DFT results

A neutral V$_\text{P}$ center (3-fold site) in Sc$_2$Ni$_{12}$P$_7$ (P$\bar{6}$) (pure-element reservoirs, 42-atom supercell) was studied in SevenNet-0 (machine-learned potential), where its defect formation energy equals 1.31 eV.
Within DFT-r2SCAN, CrB-type yttrium monosilicide (Cmcm) is found to have a density of electronic states g(E) within roughly 0.4 eV on either side of the Fermi level of 0.495 states/eV per atom.
Within DFT-HSE06, KGaSe$_2$ (C2/c) is found to have an a-axis length of 8.593 angstrom, a cell length b of 10.82 angstrom, a c-axis lattice parameter of 6.315 angstrom, a density of 3.544 g/cc, a nearest-neighbor distance averaged over all atoms of 2.656 angstrom and a β (conventional cell) of 121.7 degrees.
Within r2SCAN+SOC, a Bi$_\text{Ge}$ center in Ta$_3$GeN (Cmcm) (1 out of 6) is found to have a density of electronic states g(E) within roughly 0.4 eV on either side of the Fermi level of 0.406 states/eV per atom.
A (010) slab of Pd$_5$Au (C2/m) (4.1 Å thick film) was studied in r2SCAN+SOC, where its work function φ equals 4.50 eV.
A (001) slab of perovskite calcium ruthenium trioxide (7.9 Å thick film) was studied in r2SCAN+rVV10 (remark: doubtful: the result may have an error that comes from the set-up or the analysis), where its maximum atom-resolved spin moment equals 1.253 μ_B.
A Se$_\text{S}$ center in rock-salt plutonium monosulfide (1 out of 16) was studied in DFT-PBEsol, where its density of electronic states g(E) within roughly 0.4 eV on either side of the Fermi level equals 2.785 states/eV per atom, its spin polarization around the Fermi energy equals 88.19 %, its net spin magnetic moment per cell equals 88.7 μ_B and its maximum atom-resolved spin moment equals 4.840 μ_B.
Within DFT-r2SCAN, a neutral V$_\text{Si}$ center (site 1 of 3) in La$_2$Pt$_3$AgSi$_4$ (P$\bar{4}$m2) (calculated in a cell of 40 atoms) is found to have an average outward movement of the atoms coordinating the defect site of 0.069 angstrom and a maximum displacement of a host atom from its unrelaxed position of 0.092 angstrom.